Ba4AgCuO6 [Cmcm] / r²SCAN+U / electrons per atom (filled shells, Ag 4d) 9.6 / band centre from the valence band top (filled shells, Ag 4d) -3.17 eV / electrons per atom (filled shells, Ba 5p) 5.9 / band centre from the valence band top (filled shells, Ba 5p) -11.13 eV / electrons per atom (filled shells, Cu 3d) 9.1 / band centre from the valence band top (filled shells, Cu 3d) -4.26 eV